Task: estimate the r2SCAN+rVV10 result for K2LiSnCl5 [Cmc21].
Answer: band centre from the valence band top (filled shells, Cl 3p) -1.96 eV

Task: estimate the r2SCAN meta-GGA result for CuAlSeS [I212121].
Answer: band centre from the valence band top (filled shells, S 3p) -4.36 eV

Task: estimate the r2SCAN+rVV10 result for Tl2HgSnTe4 [I-42m].
Answer: band centre from the valence band top (filled shells, Sn 5s) -8.05 eV, electrons per atom (filled shells, Sn 5p) 2.2, electrons per atom (filled shells, Te 5s) 1.8, band centre from the valence band top (filled shells, Te 5s) -10.92 eV, electrons per atom (filled shells, Te 5p) 4.4 and band centre from the valence band top (filled shells, Te 5p) -2.24 eV

Q: What does r2SCAN+rVV10 give for CsRbWSe4 [P21/m]?
A: The band centre from the valence band top (filled shells, Se 4p) is -1.81 eV.

Task: estimate the r2SCAN+U result for Rb2UIBr5 [Cm].
Answer: band centre from the valence band top (filled shells, I 5p) -1.14 eV, electrons per atom (filled shells, Br 4p) 5.4 and band centre from the valence band top (filled shells, Br 4p) -1.94 eV

Q: What does r2SCAN+rVV10 give for YAg3Sc2Te6 [C2/m]?
A: The band centre from the valence band top (filled shells, Te 5s) is -11.18 eV, the electrons per atom (filled shells, Te 5p) is 4.7 and the band centre from the valence band top (filled shells, Te 5p) is -2.75 eV.

Task: estimate the r2SCAN+rVV10 result for Cs4PbGe3Br12 [Im-3m].
Answer: band centre from the valence band top (filled shells, Ge 4s) -7.43 eV, electrons per atom (filled shells, Ge 4p) 1.7, electrons per atom (filled shells, Br 4p) 5.5 and band centre from the valence band top (filled shells, Br 4p) -3.26 eV

Task: estimate the r2SCAN+rVV10 result for CsTlGa2I8 [P-3].
Answer: band centre from the valence band top (filled shells, Ga 4s) -6.94 eV, electrons per atom (filled shells, Ga 4p) 1.8, electrons per atom (filled shells, I 5p) 5.2 and band centre from the valence band top (filled shells, I 5p) -1.45 eV

Task: estimate the r2SCAN+rVV10 result for La2AgInTe5 [Cmc21].
Answer: band centre from the valence band top (filled shells, In 5s) -6.13 eV, electrons per atom (filled shells, In 5p) 1.8, electrons per atom (filled shells, Te 5s) 1.7, band centre from the valence band top (filled shells, Te 5s) -10.83 eV, electrons per atom (filled shells, Te 5p) 4.5 and band centre from the valence band top (filled shells, Te 5p) -2.35 eV

Q: What does r2SCAN+rVV10 give for CsTlGeBr4 [I4mm]?
A: The band centre from the valence band top (filled shells, Ge 4s) is -7.04 eV, the electrons per atom (filled shells, Ge 4p) is 1.7, the electrons per atom (filled shells, Br 4p) is 5.4 and the band centre from the valence band top (filled shells, Br 4p) is -2.92 eV.

Q: What does r2SCAN meta-GGA give for La2YScS6 [P21/c]?
A: The band centre from the valence band top (filled shells, S 3p) is -1.88 eV.

Task: estimate the r2SCAN+rVV10 result for Mg2Ga2Te5 [P-3m1].
Answer: band centre from the valence band top (filled shells, Te 5p) -2.45 eV

Q: What does r2SCAN+rVV10 give for Cs2MnNp2S6 [C2/m]?
A: The band centre from the valence band top (filled shells, Np 5f) is -0.87 eV, the electrons per atom (filled shells, S 3p) is 4.7 and the band centre from the valence band top (filled shells, S 3p) is -2.24 eV.

Q: What does r2SCAN meta-GGA give for AgCd3PS6 [Cc]?
A: The band centre from the valence band top (filled shells, S 3p) is -2.54 eV.

Q: What does r2SCAN+rVV10 give for CeHgI6 [P-31m]?
A: The band centre from the valence band top (filled shells, I 5p) is -1.40 eV.

Task: estimate the r2SCAN+rVV10 result for Ba2ZnUTe5 [Cmc21].
Answer: band centre from the valence band top (filled shells, U 5f) -0.85 eV, electrons per atom (filled shells, Te 5s) 1.8, band centre from the valence band top (filled shells, Te 5s) -10.57 eV, electrons per atom (filled shells, Te 5p) 4.9 and band centre from the valence band top (filled shells, Te 5p) -2.10 eV

Q: What does r2SCAN+rVV10 give for Ba2PbSbAs [P21/m]?
A: The band centre from the valence band top (filled shells, Sb 5s) is -8.60 eV, the electrons per atom (filled shells, Sb 5p) is 4.0, the band centre from the valence band top (filled shells, Sb 5p) is -1.72 eV, the electrons per atom (filled shells, As 4s) is 1.8, the band centre from the valence band top (filled shells, As 4s) is -9.53 eV and the electrons per atom (filled shells, As 4p) is 4.6.

Q: What does r2SCAN+rVV10 give for bismuth tellurium iodide [P3m1]?
A: The band centre from the valence band top (filled shells, Te 5p) is -1.89 eV, the electrons per atom (filled shells, I 5p) is 5.3 and the band centre from the valence band top (filled shells, I 5p) is -2.03 eV.

Q: What does r2SCAN+rVV10 give for Na2SrNpTe4 [P2/m]?
A: The band centre from the valence band top (filled shells, Te 5p) is -1.54 eV.

Q: What does r2SCAN meta-GGA give for CeCuS2 [P21/c]?
A: The band centre from the valence band top (filled shells, S 3p) is -3.91 eV.

Q: What does r2SCAN meta-GGA give for Li3Mn2US6 [C2/m]?
A: The band centre from the valence band top (filled shells, S 3p) is -2.79 eV.

Task: estimate the r2SCAN+rVV10 result for ThI2Cl2 [C2/m].
Answer: band centre from the valence band top (filled shells, Cl 3p) -2.94 eV

Q: What does r2SCAN+rVV10 give for Na4Ge2Te5 [P-1]?
A: The band centre from the valence band top (filled shells, Te 5p) is -1.61 eV.

Task: estimate the r2SCAN+rVV10 result for Cs2RbLaBr6 [P21/c].
Answer: band centre from the valence band top (filled shells, La 4f) -0.37 eV, electrons per atom (filled shells, Br 4p) 5.6 and band centre from the valence band top (filled shells, Br 4p) -0.62 eV